With PBEsol, we obtain for Ni3Cr3C2N2 in Cm, #8 an average distance between Cr and its 4 nearest neighbours of 1.983 angstrom and an average distance between Ni and its 4 nearest neighbours of 2.020 angstrom. With r2SCAN, we obtain for Cu4CrFeSi2Se8 in Amm2 an average distance between Cr and its 4 nearest neighbours of 2.521 angstrom.